Simulation summary

r2SCAN gives trigonal BaThZn2Si2 [P-3m1] a mean energy for a set of vacant lattice sites of 1.87 eV.
r2SCAN predicts that Hf2GaAl [P21/c] has a mean energy for a set of vacant lattice sites of 2.79 eV.
LDA gives tetragonal Sc4Zr2Cu8Be12Zn3 [I4/mmm] a mean energy for a set of vacant lattice sites of 1.84 eV.
r2SCAN predicts that YHfBe2Si2 [P-3m1] has a mean energy for a set of vacant lattice sites of 2.63 eV.
r2SCAN predicts that orthorhombic Hf5Si4 [Pnma] has a mean energy for a set of vacant lattice sites of 2.16 eV.
r2SCAN predicts that orthorhombic Co4Ni5Al [Cmmm] has a mean energy for a set of vacant lattice sites of 1.54 eV.
r2SCAN predicts that C15 HoAl2 has a mean energy for a set of vacant lattice sites of 1.81 eV.
r2SCAN gives orthorhombic HfZr11Si6 [Fmm2] a mean energy for a set of vacant lattice sites of 3.36 eV.
r2SCAN predicts that ScTiRu4AlSi [P4/mmm] has a mean energy for a set of vacant lattice sites of 1.82 eV.
r2SCAN predicts that Nd3Ni6Si2 [Im-3m] has a mean energy for a set of vacant lattice sites of 1.33 eV.
r2SCAN predicts that tetragonal V6MoTc2 [I4/mmm] has a mean energy for a set of vacant lattice sites of 3.26 eV.
r2SCAN predicts that RuSi2 [C2/m] has a mean energy for a set of vacant lattice sites of 1.64 eV.
r2SCAN predicts that orthorhombic ScFeCo [Imma] has a mean energy for a set of vacant lattice sites of 2.47 eV.
r2SCAN gives orthorhombic ScPtAl [Imma] a mean energy for a set of vacant lattice sites of 1.74 eV.
r2SCAN gives tetragonal Ta4Nb4NiBeSi2 [P4/nbm] a mean energy for a set of vacant lattice sites of 3.43 eV.
r2SCAN gives D022 tantalum trialuminide [I4/mmm] a mean energy for a set of vacant lattice sites of 1.68 eV.
PBEsol gives orthorhombic CaCuGa [Pnma] a mean energy for a set of vacant lattice sites of 1.29 eV.
r2SCAN gives orthorhombic CaIrAl2 [Cmcm] a mean energy for a set of vacant lattice sites of 2.06 eV.
r2SCAN predicts that ErAgSn [P63mc] has a mean energy for a set of vacant lattice sites of 1.75 eV.
r2SCAN predicts that tetragonal Zr3Si [P4_2/n] has a mean energy for a set of vacant lattice sites of 2.59 eV.
r2SCAN gives rhombohedral MnFe6Co [R-3m] a mean energy for a set of vacant lattice sites of 1.62 eV.
r2SCAN gives tetragonal Ta2IrAl3 [P4/mmm] a mean energy for a set of vacant lattice sites of 1.79 eV.
r2SCAN gives monoclinic Zr12Ni13Si11 [Pm] a mean energy for a set of vacant lattice sites of 2.05 eV.
r2SCAN predicts that Ti3Mo3Re [Pnma] has a mean energy for a set of vacant lattice sites of 1.89 eV.
r2SCAN gives G-phase Zr6Ni16Si7 a mean energy for a set of vacant lattice sites of 1.95 eV.
r2SCAN gives rhombohedral Ta2Co3Al [R-3m] a mean energy for a set of vacant lattice sites of 2.49 eV.
r2SCAN gives Fe5Ge [P-3m1] a mean energy for a set of vacant lattice sites of 0.99 eV.
r2SCAN gives cubic ScRu2Al [Fm-3m] a mean energy for a set of vacant lattice sites of 1.06 eV.
r2SCAN predicts that hexagonal ErZnAl [P6_3mc] has a mean energy for a set of vacant lattice sites of 2.33 eV.
r2SCAN predicts that UAl3 [P63/mmc] has a mean energy for a set of vacant lattice sites of 1.77 eV.
r2SCAN gives cubic Ti2NiCu3Al2 [Pn-3m] a mean energy for a set of vacant lattice sites of 1.07 eV.
r2SCAN gives rhombohedral Ti7WRu6 [R-3] a mean energy for a set of vacant lattice sites of 1.87 eV.